Simulation summary

Task: estimate the HSE06 result for CrMo2C2 (No. 12).
Answer: calculated band-gap energy 0.00 eV

Task: estimate the PET-MAD-S 1.6 (machine-learned potential) result for a neutral Ge vacancy in SrRh2SiGe (I4mm) (25-atom cell, from the pure elements).
Answer: E_f 2.58 eV

Task: estimate the r²SCAN+D3(BJ)-ATM result for In2Ga3Al2N7 (No. 8).
Answer: calculated maximum gap around the Fermi energy 1.595 eV and calculated energy separation between the highest filled and lowest empty states 1.595 eV

Task: estimate the r²SCAN+D3(BJ) result for an isolated sheet of Cu2SnCl6 (No. 146) (1-layer).
Answer: electron effective mass 0.55 m_0

Task: estimate the MACE-MPA-0 (machine-learned potential) result for CaGa2P2O7 (No. 155).
Answer: average volume per atom 15.4 A^3/atom

Q: What does PBEsol give for Pd4Au3Al (No. 139)?
A: The ΔEf is -0.37 eV per atom.

Task: estimate the r2SCAN result for a thin film exposing the (100) face of iridium dioxide (thickness ~9 Å, S replacing the outermost O atoms).
Answer: workfunction 5.51 eV

Task: estimate the PBEsol result for eta-Ti3N2 (No. 166).
Answer: bulk elastic modulus 215 GPa